- gaseous SbMe2(NHtBu), name: (tert-butylamido)dimethylantimony: ωB97X-D3(BJ) minimum Sb–C distance between central atom and ligand 2.133 Å, center-to-ligand d_max(Sb–C) 2.146 Å, Sb-N internuclear distance 2.030 Å, C–Sb–C interatomic angle 94 °, minimum C-Sb-N angle 93 °, largest ∠C–Sb–N 99 °